When a Mo interstitial defect in boron carbide (space group Cm) is calculated with HSE06, the distance from the Mo atom to its nearest neighbour, B (charge +2) is 1.93 Å, the distance from the Mo atom to its nearest neighbour, B (charge +1) is 1.95 Å, the distance from the Mo atom to its nearest neighbour, B (charge 0) is 1.95 Å, the distance from the Mo atom to its nearest neighbour, B (charge -1) is 1.97 Å and the distance from the Mo atom to its nearest neighbour, B (charge -2) is 1.96 Å.